First-principles data

rhombohedral yttrium indium oxide (Y3InO6) in R-3, V_In center, 3b site (0, 0, 0.5)
functional: r2SCAN with HSE06 band edges
emission width at 300 K (electron capture at charge -2): 0.64 eV

bixbyite indium(III) oxide, F_i–H_i
functional: PBE0
remark: F_i can rearrange into a lower defect
binding energy (positive if they attract) (F_i(0) + H_i(+1) → F_i–H_i(+1)): 0.16 eV
binding energy (positive if they attract) (F_i(-1) + H_i(+1) → F_i–H_i(0)): 0.88 eV